r2SCAN+rVV10 gives rhombohedral Sc2TeI2 (R-3m) a volume per atom of 30.3 A^3/atom.